Computed values

| Crystal | Case | Method | Remark | Quadrupole coupling C_Q of ¹⁷O [MHz] |
|---|---|---|---|---|
| InGaZnO4 in the amorphous state | O atom (bonded to 1 In, 1 Ga and 1 Zn; 3.30 Å from the defect) at an O vacancy holding one H (charge +1; as H on metal; the missing O was bonded to 2 In and 1 Ga; nearest metals Ga at 1.8 Å, In at 2.2 Å, In at 3.0 Å, Ga at 3.7 Å and Ga at 3.7 Å) | LAK on r²SCAN geometries | such values missed their lab check; a learned potential made the glass | 4.48 |